{"formula": "BaLu2Te4", "sg": "Pnma", "xc": "r2SCAN+rVV10", "formation energy [eV per atom]": -1.8}
{"formula": "cubic CoAlF6", "sg": "Fm-3m", "xc": "r2SCAN meta-GGA", "largest atomic moment [μB]": 3.13, "magnetisation [T]": 0.00}
{"formula": "KTiON", "sg": "I212121", "xc": "r2SCAN meta-GGA", "net magnetic moment [μB per atom]": 0.0}
{"formula": "trigonal BaIr2O6(10-12) surface", "sg": "P-31m", "xc": "r2SCAN meta-GGA", "work function [eV]": 4.8}
{"formula": "orthorhombic SrB2S4", "sg": "Cccm", "xc": "HSE06 hybrid DFT", "calculated band gap [eV]": 3.5}
{"formula": "TlBO3", "sg": "R-3c", "xc": "r2SCAN+rVV10", "net magnetic moment [μB per atom]": 0.0}
{"formula": "cubic BaCuSi(210) surface", "sg": "P2_13", "xc": "r2SCAN+rVV10", "surface energy [J/m²]": 0.9}
{"formula": "trigonal NiMo2O7", "sg": "P-3", "xc": "r2SCAN+U+rVV10", "calculated least direct gap [eV]": 2.55, "calculated band gap with spin-orbit coupling [eV]": 2.47}
{"formula": "cubic Sc6Ta2C7", "sg": "Fm-3m", "xc": "r2SCAN meta-GGA", "shear modulus [GPa]": 136, "Young's modulus [GPa]": 329}
{"formula": "tetragonal TaNi5Te2(001) surface", "sg": "I4/mmm", "case": "spin-paired calculation", "xc": "r2SCAN meta-GGA", "work function [eV]": 4.1}
{"formula": "tetragonal CsPb14GdS16", "sg": "P4/mmm", "xc": "HSE06 hybrid DFT", "calculated band gap [eV]": 1.0}
{"formula": "tetragonal Lu2C", "sg": "P4_2/mnm", "xc": "r2SCAN+D4", "net magnetic moment [μB per atom]": 0.0}
{"formula": "Rh2MnAl", "sg": "Fm-3m", "xc": "r2SCAN meta-GGA", "volume [Å³ per atom]": 14}
{"formula": "monoclinic Li5Ta24Se49", "sg": "Cm", "xc": "r2SCAN+rVV10", "formation energy [eV per atom]": -1.0}
{"formula": "tetragonal Sc4Ge2C", "sg": "I4/mmm", "xc": "DFT (PBEsol)", "volume [Å³ per atom]": 18}
{"formula": "LiPt2Al", "sg": "P4/mmm", "xc": "r2SCAN meta-GGA", "formation energy [eV per atom]": -1.0}